DFT results

| Formula | Case | Theory | Remark | Relaxation energy (charge +5, from the geometry of charge +4) [eV] | Huang Rhys factor (charge +5, from the geometry of charge +4) | Effective phonon energy (charge +5, along the +5/+4 configuration coordinate) [meV] | Relaxation energy (charge +4, from the geometry of charge +5) [eV] | Huang Rhys factor (charge +4, from the geometry of charge +5) | Effective phonon energy (charge +4, along the +5/+4 configuration coordinate) [meV] |
|---|---|---|---|---|---|---|---|---|---|
| monoclinic hafnium oxide | As(O) defect, oxygen site having 3 hafnium neighbours, mean distance 2.08 Å, excess of spin-up over spin-down worth 0 μB at charge +5 and 1 μB at charge +4, charge +4 relaxed to a metastable form | DD-r²SCAN | it has rearranged away from the named sites; one charge is never the lowest (negative U); such values missed their lab check | 2.45 | 59 | 39 | 1.19 | 55 | 18 |